Simulation summary

Hf2Nb2B3 in C2/m; r2SCAN; mean distance from the B site to its 6 nearest neighbours 2.332 Å